Computed values

A surface Cu atom (bonded to 9 Cu, and to Ge of the adsorbate; level with the adsorbate-free surface's top heavy atom) beside reacted Ge2H6 (split into Ge2H5 (on Cu) and H (on Cu)) on clean (111) surface of copper (coverage 1.14 per nm²) was studied in RPBE ΔSCF on r2SCAN+rVV10 geometries (remark: its lab check passed, but had no case like this; other products may be lower), where its Cu 2p3/2 core-level binding energy relative to E_F (calibrated against one experimental peak) equals 932.76 eV and its Cu 2p3/2 relative binding energy (substrate line set to zero) equals -0.05 eV.